DFT results

BPSG dielectric containing three boron and two phosphorus atoms per 14 silicon atoms (represented by Si28B6P4O75), reaction B-O + H2S → B-SH + H-O of one molecule with one B-O bond, a single B–O bond of 1.37 Å picked for a low-lying TS, where the attacked B has 3 O neighbours and the leaving O has 1 B and 1 Si, inclined at 118° to the bond, in the reacted structure
functional: r²SCAN+rVV10
remark: the glass is a bond-switching model; the attacked bond doesn't fully break
distance from the attacked B to the leaving O: 1.66 Å
distance from the attacked B to the molecule's S: 1.92 Å
distance from the molecule's S to the transferred H: 2.79 Å
distance from the leaving O to the transferred H: 0.98 Å